## Fr2NaAcCl6 (Fm-3m)
r²SCAN+rVV10 results
nearest neighbours (Na–Cl): 2.71 Å
nearest neighbours (Ac–Cl): 2.84 Å
nearest neighbours (Fr–Cl): 3.92 Å